DFT results

r²SCAN predicts that the (110) surface of CaZn (space group Pm-3m) (5.1 Å film) has a surface energy σ of 0.7 J m-2.

HSE predicts that a P dopant on a Se site (site 3 of 3) in BSc6Se5 (space group #12) (1/15 substitution) has an energy of substitution of 0.2 eV.

r²SCAN predicts that a S dopant on a N site in HNSr (space group #63) (1/16 substitution) has a total magnetic moment per cell of 1 μB and a largest on-site spin moment of 0.325 μB.

HISS predicts that the (110) CHfN2Nb2 surface (space group #107) (d_slab = 8.9 Å) (remark: doubtful: it includes the strain energy of another functional's geometry) has a surface energy σ of 1.7 J m-2.

r2SCAN+SOC predicts that a neutral Te monovacancy (site 2 of 2) in Sc6SeSi2Te3 (space group #2) (cell size N_atoms = 36) has a DOS within ~0.4 eV of E_F of 0.429 states/eV per atom.

M06-SX gives calcium strontium orthosilicate (space group #11) a calculated maximum gap around the Fermi energy of 6.782 eV and a calculated HOMO-LUMO gap of 6.782 eV.

Hartree-Fock gives an Ag dopant on a Lu site in β-lutetium pyrosilicate (1/6 substitution) a total magnetic moment per cell of 2 μB and a largest on-site spin moment of 1.384 μB.

LDA predicts that Al substituting for Cd in MgCdZn4S6 (space group R3) (1 in 4) has a calculated maximum gap around the Fermi energy of 1.919 eV and a calculated HOMO-LUMO gap of 0.000 eV.

r²SCAN predicts that a neutral W monovacancy in C2N3Nb4W (space group #187) (cell size N_atoms = 40) has a DOS within ~0.4 eV of E_F of 0.439 states/eV per atom.

EV93 predicts that a Sb dopant on a Ta site (next to 6 C) in CNNbTa (space group #156) (1/12 substitution) has a DOS within ~0.4 eV of E_F of 0.381 states/eV per atom.

HSE predicts that a neutral In monovacancy (site 2 of 4) in AlIn4P4Sb (space group #8) (cell size N_atoms = 30) (remark: doubtful) has a total magnetic moment per cell of 1 μB.

MS2 predicts that the (010) surface of KLi2As (space group Pmmn) (9.9 Å film) (remark: doubtful: it includes the strain energy of another functional's geometry) has a surface energy σ of 0.4 J m-2.

r²SCAN predicts that a Pb dopant on a Si site in dihafnium silicide (space group #140) (1/8 substitution) has an energy of substitution of 2.6 eV.

SevenNet-l3i5 (machine-learned potential) gives tetragonal yttrium niobate a formation energy from the elements of -3.1 eV per atom.

HSE03 gives the Pd-Ag-Au compound Pd10AgAu (space group #123) a calculated band gap E_g of 0.0 eV.

HSE gives a (10-10) slab of Zr-Co-Ni-Al compound Zr3CoNi2Al3 (space group #189) (d_slab = 17.6 Å) a DOS within ~0.2 eV of E_F of 0.523 states/eV per atom.

r²SCAN predicts that Cd4ZnSe2Te3 (space group Imm2) has an electron effective mass m* of 0.09 m₀.

r²SCAN gives a neutral H monovacancy in rubidium palladium hydride Rb2PdH6 (space group #225) (cell size N_atoms = 36) a total magnetic moment per cell of 1 μB and a largest on-site spin moment of 0.191 μB.

r2SCAN-L gives a Bi dopant on a Zr site (site 1 of 2) in zirconium titanium niobium nitride Zr2Ti3NbN6 (space group #156) (1/8 substitution) (remark: doubtful: it includes the strain energy of another functional's geometry) an energy of substitution of 7.5 eV.

GGA-PBEsol predicts that a (010) film of PtNi2 (about 11 Å thick) has a lattice constant a of 3.588 Å, a unit-cell parameter b of 3.679 Å, an average nearest-neighbor distance ⟨d_NN⟩ of 2.493 Å and a thickness d from the bottommost to the topmost atom of 9.002 Å.

r2SCAN-L gives Ge3Ir6SiY (space group #187) a DOS within ~0.4 eV of E_F of 0.363 states/eV per atom.

HISS predicts that a two-dimensional structure of bismuth(III) telluride (space group #160) (number of layers: 1) has an electron effective mass m* of 0.10 m₀.

LDA gives a two-dimensional structure of niobium selenide Nb2Se (space group #129) (3L) a DOS within ~0.2 eV of E_F of 0.665 states/eV per atom.

PBEsol+D3(BJ) gives Li2CdSiO4 (space group Pmn21) a calculated maximum gap around the Fermi energy of 2.760 eV and a calculated HOMO-LUMO gap of 2.760 eV.

HSEsol gives an As dopant on a Si site in orthorhombic zinc silicon nitride (1/8 substitution) a calculated maximum gap around the Fermi energy of 2.611 eV, a calculated HOMO-LUMO gap of 1.093 eV, a total magnetic moment per cell of 1 μB and a largest on-site spin moment of 0.230 μB.

TM predicts that a Sb dopant on a Ge site in stannite copper cadmium germanium selenide (1/4 substitution) (remark: doubtful: it includes the strain energy of another functional's geometry) has an energy of substitution of 1.1 eV.

r²SCAN predicts that a (010) slab of V-W-Ru compound V3WRu2 (space group #65) (d_slab = 19.1 Å) has a calculated band gap E_g of 0.0 eV.

r²SCAN predicts that a Rb dopant on a Sr site in H4N2Sr (space group #70) (1/4 substitution) (remark: doubtful) has a total magnetic moment per cell of 1 μB.

r²SCAN predicts that VCo7 (space group Fm-3m) (remark: doubtful) has a DOS within ~0.4 eV of E_F of 0.823 states/eV per atom, a degree of spin polarisation around E_F of -66.06 % and a largest on-site spin moment of 2.041 μB.

HSE predicts that Sc substituting for Cu in SrCu2O2 (space group I41/amd) (1 in 12) has an energy of substitution of -0.8 eV.

HSE gives the cesium rubidium copper antimonide Cs3Rb2CuSb2 (space group #166) an elastic stiffness constant C44 of 4.09 GPa, a ν (Hill average) of 0.292, a polycrystalline longitudinal elastic wave velocity v_l of 2.286 km s⁻¹, a speed of sound (shear waves, polycrystal) of 1.238 km s⁻¹ and a Debye temperature derived from elastic moduli of 117.4 K.

r²SCAN gives a neutral Ta monovacancy in Ta-Nb-In compound TaNb6In (space group #200) (cell size N_atoms = 32) a mean outward displacement of first-shell atoms from the defect site of -0.003 Å and a largest displacement of a host atom of 0.024 Å.